A sheet of ilmenite-type TiSnO3 in R-3 (1 layer) was studied in MACE-MPA-0 (machine-learned potential) (remark: doubtful: it includes the strain energy of another functional's geometry), where its ΔHf equals -2.48 eV per atom. Al2BP2As in I-4m2 was studied in HSE06 hybrid DFT (remark: doubtful: it includes the strain energy of another functional's geometry), where its ΔHf equals -0.34 eV per atom. Within r2SCAN meta-GGA, In5P2Sb3 in Immm is found to have a ΔHf of -0.03 eV per atom. AgNaF2 in C2/m was studied in DFT-LDA (remark: doubtful: it includes the strain energy of another functional's geometry), where its ΔHf equals -1.89 eV per atom.